First-principles data

SiO2 on Si(001) under 1.5% biaxial tension, O atom (bonded to 2 Si at 1.61 to 1.68 Å with an angle of 131°; 3.1 Å from the defect's centre; 1.4 Å into the amorphous SiO2 from the interface) at a Si dangling bond (backed by three Si, a centre of the Pb family) (charge -1; 0.7 Å into the Si from the interface) in a stack by HSE06 (remark: one small model of the interface) → q_IAO(O) in the ground state -0.92 e